Q: What does DFT (r2SCAN) give for SrZnO$_{2}$ [No. 33]?
A: The electron DOS effective mass is 0.36 m0, the effective density of states in the conduction band at 300 K is 5.4e+18 per cm³, the splitting between the lowest and second-lowest conduction bands is 2.49 eV, the effective mass (holes) is 9.7 m0, the hole DOS effective mass is 11 m0 and the valence-band effective DOS at 300 K is 9.5e+20 per cm³.

Task: estimate the r2SCAN+rVV10 result for OsC4O4Cl2 [C2/c].
Answer: electron DOS effective mass 3.5 m0, effective density of states in the conduction band at 300 K 1.7e+20 per cm³, splitting between the lowest and second-lowest conduction bands 0.00 eV, effective mass (holes) 19 m0, hole DOS effective mass 22 m0 and valence-band effective DOS at 300 K 2.6e+21 per cm³

Task: estimate the r2SCAN+U result for LaCoO$_{3}$ [No. 15].
Answer: electron DOS effective mass 1.4 m0, effective density of states in the conduction band at 300 K 4e+19 per cm³, splitting between the lowest and second-lowest conduction bands 0.12 eV, effective mass (holes) 3.1 m0, hole DOS effective mass 4.3 m0 and valence-band effective DOS at 300 K 2.2e+20 per cm³

Q: What does DFT (r2SCAN) give for SrLaCuGaO$_{5}$ [No. 8]?
A: The electron DOS effective mass is 2.7 m0, the effective density of states in the conduction band at 300 K is 1.1e+20 per cm³, the E(next same-spin CB) − E(lowest CB) is 2.82 eV, the effective mass (holes) is 0.60 m0, the hole DOS effective mass is 1.7 m0 and the valence-band effective DOS at 300 K is 5.6e+19 per cm³.

Q: What does r2SCAN+U+rVV10 give for Ba$_{2}$CrCl$_{6}$ [No. 14]?
A: The electron DOS effective mass is 7.9 m0, the effective density of states in the conduction band at 300 K is 5.6e+20 per cm³, the E(next same-spin CB) − E(lowest CB) is 0.00 eV, the E$_{CBM}$(opposite spin) − E$_{CBM}$ is 1.63 eV, the effective mass (holes) is 34 m0 and the hole DOS effective mass is 8.3 m0.

Q: What does r2SCAN+U give for Fe$_{2}$(CO$_{3}$)$_{3}$ [No. 146]?
A: The electron DOS effective mass is 21 m0, the effective density of states in the conduction band at 300 K is 2.5e+21 per cm³, the E(next same-spin CB) − E(lowest CB) is 0.02 eV, the effective mass (holes) is 36 m0, the hole DOS effective mass is 19 m0 and the valence-band effective DOS at 300 K is 2.1e+21 per cm³.

Task: estimate the DFT (r2SCAN) result for In2Cr2TiS6 [C2/m].
Answer: electron DOS effective mass 4.5 m0, effective density of states in the conduction band at 300 K 2.4e+20 per cm³, E(next same-spin CB) − E(lowest CB) 0.00 eV, effective mass (holes) 0.39 m0, hole DOS effective mass 0.62 m0 and valence-band effective DOS at 300 K 1.2e+19 per cm³

Task: estimate the r2SCAN+rVV10 result for TeSe$_{2}$ [No. 14].
Answer: electron DOS effective mass 1.4 m0, effective density of states in the conduction band at 300 K 4.1e+19 per cm³, splitting between the lowest and second-lowest conduction bands 0.09 eV, effective mass (holes) 0.86 m0, hole DOS effective mass 1.9 m0 and valence-band effective DOS at 300 K 6.5e+19 per cm³